Computed values

HfCuSn (P63mc)
functional: r2SCAN+SOC
density of states within about 0.2 eV of the Fermi level: 0.350 states/eV per atom

SrHf2Pt2 (I4/mmm)
functional: GGA-PBEsol
density of states within about 0.2 eV of the Fermi level: 0.573 states/eV per atom
shear modulus (Hill average): 43.48 GPa
Young's modulus (Hill average): 115.4 GPa
elastic constant C11: 189.8 GPa
elastic constant C12: 75.28 GPa
elastic constant C13: 83.49 GPa